First-principles data

With r2SCAN+rVV10 with HSE06 band edges, we obtain for rhombohedral SrZrN2(10-14)/cubic Ge(110) a valence offset (film less substrate) of -1.03 eV and a conduction offset (film less substrate) of -0.56 eV. With r2SCAN+rVV10 with HSE06 band edges, we obtain for tetragonal CdSnP2(110)/tetragonal InGaP2(112) [zincblende (110)], coincidence cell 3 (remark: not checked against measurements) a valence offset (film less substrate) of 0.05 eV and a conduction offset (film less substrate) of -0.54 eV.